- amorphous Ga-Zn-O with Ga:Zn = 2:1, Ga atom (neighbours O at 1.85, 1.87, 1.91 and 2.20 Å; nearest metal Ga at 2.82 Å; 4.17 Å from the defect) at an O vacancy holding one H (charge 0; as H on metal; the missing O was bonded to 2 Ga and 1 Zn; nearest metals Ga at 1.6 Å, Zn at 1.8 Å, Ga at 3.0 Å, Zn at 3.3 Å and Ga at 3.4 Å): r2SCAN meta-GGA (remark: not checked against measurements; a learned potential made the glass; this method's Ga and In couplings were 30 to 70% too small in two measured radicals; the isotropic part lacks core polarization; this form is never the stable one in HSE06) isotropic average Tr(A)/3 of the ⁶⁹Ga hyperfine tensor 820 MHz, ⁶⁹Ga hyperfine tensor eigenvalue closest to zero 782 MHz, intermediate-magnitude principal value of the ⁶⁹Ga hyperfine tensor 784 MHz, ⁶⁹Ga HFC tensor principal value of greatest magnitude 893 MHz